Computed values

When Ruddlesden–Popper Sr4Cr3O10 is calculated with r2SCAN (remark: not the ground state; doubtful), the average DOS within approximately ±0.4 eV of the Fermi level is 0.445 states/eV per atom and the spin polarization near the Fermi level is 99.96 %. When a sheet of HfVS2Se2 is calculated with PBEsol, the average DOS within approximately ±0.4 eV of the Fermi level is 0.490 states/eV per atom, the spin polarization near the Fermi level is 59.27 % and the highest spin moment of any atom is 0.990 Bohr magnetons. We ran HISS on Sn substituting for Ru in Ru4Cu3O12 in Im-3 (25% Sn) and found that its average DOS within approximately ±0.4 eV of the Fermi level is 0.133 states/eV per atom. We ran HSE06 on Y5Ge2O12 in C2/m and found that its average DOS within approximately ±0.4 eV of the Fermi level is 0.481 states/eV per atom. When Mg3Y3ZnSi2 in P-62m is calculated with r2SCAN, the average DOS within approximately ±0.4 eV of the Fermi level is 0.428 states/eV per atom. When P substituting for O in a sheet of OsTlOCl4 (1 in 4) is calculated with HSE06, the average DOS within approximately ±0.4 eV of the Fermi level is 0.332 states/eV per atom. We ran TPSS on Mg2RuGa3 in R-3m and found that its average DOS within approximately ±0.4 eV of the Fermi level is 0.394 states/eV per atom. We ran r2SCAN on substitutional Ta on the Nb site (site 1 of 2) in NbWS4 in Cm (1 in every 6 substituted) and found that its average DOS within approximately ±0.4 eV of the Fermi level is 0.348 states/eV per atom. We ran r2SCAN on neutral Mg on the Ca site in CaMg2Rh in Pnma (cell size N_atoms = 32) and found that its average DOS within approximately ±0.4 eV of the Fermi level is 0.455 states/eV per atom. When a neutral vacancy on the Cu sublattice (site 4 of 5) in NiAgCu5 in I4mm (cell size N_atoms = 35) is calculated with r²SCAN+SOC, the average DOS within approximately ±0.4 eV of the Fermi level is 0.543 states/eV per atom. We ran r²SCAN+SOC on Y substituting for In in rock-salt InP in Fm-3m (1 in 16) and found that its average DOS within approximately ±0.4 eV of the Fermi level is 0.441 states/eV per atom. We ran r²SCAN+SOC on substitutional Sc on the Ta site (next to 5 Ta and 3 W) in Ta4W3 in R-3m (1 in every 16 substituted) and found that its average DOS within approximately ±0.4 eV of the Fermi level is 0.825 states/eV per atom. When the (001) surface of TiAs in P213 (5.0 Å film) is calculated with r²SCAN+SOC, the average DOS within approximately ±0.4 eV of the Fermi level is 0.612 states/eV per atom. When ordered La4SbTe2Se0.5S0.5 in C2/m is calculated with PBEsol, the average DOS within approximately ±0.4 eV of the Fermi level is 0.539 states/eV per atom, the VRH shear modulus G is 31.48 GPa, the Young's modulus E in the Hill approximation is 81.17 GPa, the energy relative to the composition-weighted average of La4SbTe2Se and La4SbTe2S in their P2/m forms is 0.492 meV per atom, the ν (Hill average) is 0.289 and the longitudinal wave velocity of the polycrystalline aggregate is 4.020 km s⁻¹. When Nb16MoRh15 in I4/mmm is calculated with HISS, the average DOS within approximately ±0.4 eV of the Fermi level is 0.680 states/eV per atom. When La2YMn4Sn4 in Immm is calculated with r2SCAN (remark: not the ground state), the average DOS within approximately ±0.4 eV of the Fermi level is 0.701 states/eV per atom, the spin polarization near the Fermi level is -63.95 %, the highest spin moment of any atom is 4.129 Bohr magnetons and the energy relative to the composition-weighted average of La3Mn4Sn4 and Y3Mn4Sn4 in their Immm forms is 12.04 meV per atom.